formula, case, functional, remark, result
CH₃CH₂O adsorbed on PF₃-precovered Rh(111) with 3.0 PF₃ per nm², surface cell area 1.01 nm², RPBE//rev-vdW-DF2, the same calculation in rev-vdW-DF2 missed its lab check on clean surfaces, formation energy w.r.t. CH₄(g) + H₂O(g) + H₂(g) 2.40 eV; ΔΔE_ads vs. clean surface (positive = weaker binding) 0.07 eV
CH₃O adsorbed on Mo(110) already carrying 6.2 O adatoms per square nanometre, surface cell area 1.12 nm², r2SCAN+rVV10//rev-vdW-DF2, the same calculation in rev-vdW-DF2 missed its lab check on clean surfaces, formation energy w.r.t. CH₄(g) + H₂O(g) + H₂(g) -0.52 eV; ΔΔE_ads vs. clean surface (positive = weaker binding) 0.05 eV
interstitial C near the interface of nitrided SiO2 on the polar faces of 4H-SiC, "5.6 Å into the amorphous SiO2 from interface 2, the C face, (000-1), of 4H-SiC against nitrided SiO2, bonded to 2 O + 1 Si at charge +2, bonded to 1 O + 2 Si at charge -2, Fermi level at the VBM of 4H-SiC, against graphite", r2SCAN, one site in one model; includes a wider rearrangement of the stack; not checked against measurements, defect formation energy E_f for q = 0 4.31 eV